Q: What does LAK + Boltzmann transport with a constant mean free path give for L12 MgAg3 in No. 221 (r²SCAN geometry) (remark: not checked against measurements)?
A: The transverse orbital magnetoresistance Δρ/ρ at Bλ = 100 T nm (averaged over three axes) is 2.5 %, the transverse orbital magnetoresistance Δρ/ρ at Bλ = 1000 T nm (averaged over three axes) is 40 %, the longitudinal orbital MR (three-axis average, field × mean free path = 100 T nm) is 1.1 % and the longitudinal orbital MR (three-axis average, field × mean free path = 1000 T nm) is 14 %.